{"compound": "monoclinic calcium hafnium zirconium arsenide Ca3Hf2ZrAs6", "space_group": "C2/m", "method": "r²SCAN", "g(E_F) [per eV per atom]": 0.11}